{"formula": "NbV₂Rh", "sg": "No. 131", "xc": "r2SCAN", "unscreened plasma energy of free electrons [eV]": 3.65, "least unscreened plasma energy over polarisations [eV]": 3.54, "lowest plasmon [eV]": 10.54, "plasmonic quality −ε1/ε2 at 633 nm": 0.25, "sunlight absorbed by an opaque piece [%]": 32, "daylight through a 10 nm film [%]": 11}
{"formula": "BaRhGe2", "sg": "Cmcm", "xc": "r2SCAN", "unscreened plasma energy of free electrons [eV]": 3.94, "least unscreened plasma energy over polarisations [eV]": 2.42, "lowest plasmon [eV]": 11.86, "plasmonic quality −ε1/ε2 at 633 nm": 0.27, "sunlight absorbed by an opaque piece [%]": 45, "daylight through a 10 nm film [%]": 40}
{"formula": "NbCoZn", "sg": "No. 189", "xc": "r2SCAN", "unscreened plasma energy of free electrons [eV]": 2.02, "least unscreened plasma energy over polarisations [eV]": 1.94, "lowest plasmon [eV]": 15.92, "sunlight absorbed by an opaque piece [%]": 41, "daylight through a 10 nm film [%]": 14, "width of hyperbolic range [eV]": 0.00}
{"formula": "SrAlSn₃", "sg": "No. 12", "xc": "r2SCAN", "unscreened plasma energy of free electrons [eV]": 4.49, "least unscreened plasma energy over polarisations [eV]": 2.28, "lowest plasmon [eV]": 12.35, "plasmonic quality −ε1/ε2 at 633 nm": 0.18, "sunlight absorbed by an opaque piece [%]": 34, "daylight through a 10 nm film [%]": 19}
{"formula": "La₅Sn₃Br", "sg": "No. 193", "xc": "r2SCAN", "unscreened plasma energy of free electrons [eV]": 1.44, "least unscreened plasma energy over polarisations [eV]": 1.12, "lowest plasmon [eV]": 9.83, "sunlight absorbed by an opaque piece [%]": 54, "daylight through a 10 nm film [%]": 29, "width of hyperbolic range [eV]": 0.00}
{"formula": "YPd₇Bi₂", "sg": "No. 139", "xc": "r2SCAN", "unscreened plasma energy of free electrons [eV]": 3.74, "sunlight absorbed by an opaque piece [%]": 41, "daylight through a 10 nm film [%]": 20, "width of hyperbolic range [eV]": 0.00, "mean interband ε2 from 800 to 2500 nm": 38}
{"formula": "Ta₅As₄", "sg": "No. 87", "xc": "r2SCAN", "unscreened plasma energy of free electrons [eV]": 2.65, "least unscreened plasma energy over polarisations [eV]": 2.25, "lowest plasmon [eV]": 21.68, "sunlight absorbed by an opaque piece [%]": 47, "daylight through a 10 nm film [%]": 26, "width of hyperbolic range [eV]": 0.00}
{"formula": "La₁₀Al₅Br₄", "sg": "No. 140", "xc": "r2SCAN+rVV10", "unscreened plasma energy of free electrons [eV]": 1.35, "least unscreened plasma energy over polarisations [eV]": 0.96, "lowest plasmon [eV]": 10.99, "plasmonic quality −ε1/ε2 at 633 nm": 0.02, "sunlight absorbed by an opaque piece [%]": 47, "daylight through a 10 nm film [%]": 29}